Calculated properties

Ba3ZrTi2O9 (Amm2, no. 38), under 6 GPa pressure; DD-RSH-CAM; calculated lowest direct band-gap energy E_dir 4.688 eV
BeHgZn2Se4 (R3m, no. 160); GGA-PBEsol; calculated lowest direct band-gap energy E_dir 0.355 eV